Calculated properties

Q: What does LAK give for CaAg2 [Imma, orthorhombic] (remark: not checked against measurements)?
A: The product of bulk resistivity and electron mean free path for current along a, with constant mean free path is 12.1 ×10⁻¹⁶ Ω m², the ρ₀λ product along b (constant mean free path approximation) is 19.3 ×10⁻¹⁶ Ω m², the (ρ₀λ)_c, constant mean free path is 15.8 ×10⁻¹⁶ Ω m² and the ρλ averaged over directions at constant λ is 15.1 ×10⁻¹⁶ Ω m².

Q: What does HSE give for YPt2Si2 [I4/mmm, tetragonal] (remark: not checked against measurements; the lattice has imaginary phonons at 295 K in one or more functionals)?
A: The product of bulk resistivity and electron mean free path for current along a, with constant mean free path is 13.1 ×10⁻¹⁶ Ω m², the (ρ₀λ)_c, constant mean free path is 8.83 ×10⁻¹⁶ Ω m² and the ρλ averaged over directions at constant λ is 11.3 ×10⁻¹⁶ Ω m².

Task: estimate the HSE result for ScPtGa [Pnma] (remark: not checked against measurements).
Answer: product of bulk resistivity and electron mean free path for current along a, with constant mean free path 9.86 ×10⁻¹⁶ Ω m², ρ₀λ product along b (constant mean free path approximation) 14.4 ×10⁻¹⁶ Ω m², (ρ₀λ)_c, constant mean free path 22.3 ×10⁻¹⁶ Ω m² and ρλ averaged over directions at constant λ 13.9 ×10⁻¹⁶ Ω m²

Task: estimate the LAK result for La3Rh4Ge4 [Immm] (r2SCAN structure, axes a < b < c).
Answer: product of bulk resistivity and electron mean free path for current along a, with constant mean free path 17.3 ×10⁻¹⁶ Ω m², ρ₀λ product along b (constant mean free path approximation) 20.1 ×10⁻¹⁶ Ω m², (ρ₀λ)_c, constant mean free path 50.1 ×10⁻¹⁶ Ω m² and resistivity times electron mean free path (same λ for all states, from the directional mean of the conductivity) 23.5 ×10⁻¹⁶ Ω m²